| Formula | Space group | Case | Theory | Remark | Result |
|---|---|---|---|---|---|
| Na$_4$SSe | P4/mmm | +2% biaxial strain in the (001) plane | GGA-PBEsol | - | cell parameter a 4.778 angstrom; unit cell dimension c 6.557 angstrom; ρ 2.252 g cm⁻³; nearest-neighbor distance averaged over all atoms 2.881 angstrom; shortest Na nearest-neighbour distance 2.872 angstrom; maximum first-shell bond length around sodium 3.379 angstrom |
| RuCuAl$_2$ | P4/mmm | -3% biaxial strain in the (100) plane, other dimensions held | GGA-PBE | without LO-TO splitting | highest optical phonon frequency at Γ 438 1/cm |
| Ge$_5$Si$_7$ | P3m1 | -0.5% biaxial strain in the (10-10) plane | HSE | - | calculated band gap E$_g$ 0.7 eV |
| NbTi$_3$O$_8$ | P2/m | - | LAK | doubtful: it includes the strain energy of another functional's geometry | E$_f$ -3.2 eV atom⁻¹ |
| CoCuSbP | P3m1 | +2% biaxial strain in the (11-20) plane | LDA | - | average volume per atom 15 Å³/atom |
| Ga$_2$AlAs$_3$ | R3 | - | GGA-PBE | - | ρ 4.570 g cm⁻³; nearest-neighbor distance averaged over all atoms 2.483 angstrom; cell parameter a 7.015 angstrom; unit cell dimension c 20.01 angstrom; average nearest-neighbor distance at the 4-coordinate As site 2.487 angstrom |
| MoTe$_2$ | - | ultrathin sheet, -0.8% biaxial strain in its plane | GGA-PBEsol | - | density of states N(E) averaged over approximately E$_F$ ± 0.2 eV 0.260 states/eV per atom; energy relative to the unstrained structure 2.089 meV/atom; average in-plane stress σ$_{2D}$ (+ tensile, − compressive) -1.072 N/m |
| BaSr$_2$Ti$_3$O$_9$ | P$\bar{3}$m1 | +2.25% biaxial strain in the (0001) plane, other dimensions held | r²SCAN | - | calculated smallest direct gap 2.273 eV |